DFT results

formula	space group	system	functional	result
ZrCu2P2 (0001)	P-3m1	-	RPBE	H adsorption energy (RPBE) 0.68 eV
ThNi2P2	Pnma	(201) surface	RPBE	H adsorption energy (RPBE) -0.61 eV; CO adsorption energy (RPBE) -1.22 eV; ΔE_H* − ΔE_CO* from RPBE 0.61 eV